Calculated properties

* the reaction CH3CH2I* → CH3CHI* + H* on Ru(0001) precovered with 1.3 PhEt per nm², 1.59 nm² cell, PhEt: ethylbenzene: harmonic transition-state theory on r2SCAN+rVV10//rev-vdW-DF2 (remark: the same calculation in rev-vdW-DF2 missed its lab check on clean surfaces' barriers; further bonds break past the saddle) log10 of the forward rate constant in s⁻¹ (200 °C) 0.3, log10 of the forward rate constant in s⁻¹ (300 °C) 2.5, log10 of the forward rate constant in s⁻¹ (400 °C) 4.1
* CH₃OH* → CH₂OH* + H* on Mo(321) precovered with 1.2 C₆H₆/nm², 1.67 nm² cell: harmonic transition-state theory on r2SCAN+rVV10//rev-vdW-DF2 (remark: the same calculation in rev-vdW-DF2 missed its lab check on clean surfaces' barriers) log10 of the forward rate constant in s⁻¹ (200 °C) 6.8, log10 of the forward rate constant in s⁻¹ (300 °C) 7.7, log10 of the forward rate constant in s⁻¹ (400 °C) 8.4, log10 of the backward rate constant in s⁻¹ (300 °C, per site at unit coverages) 0.0